Q: What does r2SCAN give for monoclinic Nb2Se3 (P21/m, #11)?
A: The average Bader charge of Nb is 1.34 e and the average Bader charge of Se is -0.89 e.

Task: estimate the r2SCAN result for trigonal ThPtAs (P3m1, #156).
Answer: average Bader charge of Th 1.96 e, average Bader charge of Pt -1.30 e and average Bader charge of As -0.66 e

Q: What does r2SCAN+rVV10 give for rhombohedral Rb3Na3MgBr8 (R-3m, #166)?
A: The average Bader charge of Rb is 0.83 e, the average Bader charge of Na is 0.88 e, the average Bader charge of Mg is 1.72 e and the average Bader charge of Br is -0.86 e.

Q: What does r2SCAN give for tetragonal BaPt4Sn4 (P42/n, #86)?
A: The average Bader charge of Ba is 1.43 e, the average Bader charge of Pt is -1.13 e and the average Bader charge of Sn is 0.77 e.

Q: What does r2SCAN give for orthorhombic Y2CuP (Amm2, #38)?
A: The average Bader charge of Y is 1.56 e, the average Bader charge of Cu is -1.29 e and the average Bader charge of P is -1.82 e.

Task: estimate the r2SCAN+rVV10 result for Cs2CoMnS4 (Fddd).
Answer: average Bader charge of Cs 0.82 e, average Bader charge of Co 0.87 e, average Bader charge of Mn 1.15 e and average Bader charge of S -0.92 e

Task: estimate the r2SCAN result for monoclinic AcAs2O6Cl (C2/c, #15).
Answer: average Bader charge of Ac 2.41 e, average Bader charge of As 2.85 e, average Bader charge of O -1.23 e and average Bader charge of Cl -0.77 e

Task: estimate the r2SCAN result for orthorhombic PuGa4 (Imma, #74).
Answer: average Bader charge of Pu 1.12 e and average Bader charge of Ga -0.28 e

Q: What does r2SCAN give for Ba2Mg6AgGa (R-3m)?
A: The average Bader charge of Ba is 1.08 e, the average Bader charge of Mg is 0.96 e, the average Bader charge of Ag is -4.07 e and the average Bader charge of Ga is -3.88 e.

Task: estimate the r2SCAN result for orthorhombic YZn10Ga2 (Fmmm, #69).
Answer: average Bader charge of Y 1.60 e, average Bader charge of Zn -0.10 e and average Bader charge of Ga -0.28 e

Task: estimate the r2SCAN+U result for SrCoO3 (C2/c).
Answer: average Bader charge of Sr 1.67 e, average Bader charge of Co 1.60 e and average Bader charge of O -1.09 e

Task: estimate the r2SCAN+rVV10 result for monoclinic CdInF3 (C2/m, #12).
Answer: average Bader charge of Cd 1.50 e, average Bader charge of In 0.88 e and average Bader charge of F -0.79 e